DFT results

With PBEsol, we obtain for tetragonal lead titanium oxide (P4mm) (8 GPa) (remark: doubtful) a lattice constant c of 3.929 Å and a relative volume variation of -7.019 %. In the lab, PbTiO3 (tetragonal perovskite, P4mm) at ambient pressure shows a = 3.9, c = 4.142 Å (298 K, X-ray powder diffraction).